Simulation summary

* (111) slab in vacuum with 5 cation layers cleaved from bulk cubic HfO2 (space group P-43m), with 4 H2O taken up on each face per 44 Å² cell: r2SCAN on r2SCAN+rVV10 geometries (remark: the same calculation in r2SCAN+rVV10 missed its lab check; the film left that phase as it relaxed, and what it became depends on the search; the bare film was held to its symmetry) binding energy per adsorbed H2O relative to the pristine film (negative for favorable binding) -1.204 eV
* vacuum-separated Hf0.5Zr0.5O2 (011) slab containing 8 cation planes and constructed from the non-centrosymmetric orthorhombic structure (space group Pca2_1), polar axis c, Hf and Zr in alternate planes, with 1 H2O taken up on each face and 1 × (H⁺ taken off on the positive face and H⁺ added on the negative face) per 37 Å² cell: LDA on r2SCAN+rVV10 geometries (remark: not checked against measurements; rough, as the bare film leaves this phase) ΔE_ads per cell for H2O on the clean film (negative for exothermic adsorption) -3.283 eV
* vacuum-separated ZrO2 (101) slab containing 8 cation planes and constructed from the non-centrosymmetric orthorhombic structure (space group Pca2_1), polar axis c, with 2 H2O taken up on each face per 37 Å² cell: r2SCAN on r2SCAN+rVV10 geometries (remark: the same calculation in r2SCAN+rVV10 missed its lab check; includes the effect of the field from its faces' net charge; it may have no barrier to the lower form; only metastable) binding energy per adsorbed H2O relative to the pristine film (negative for favorable binding) -1.687 eV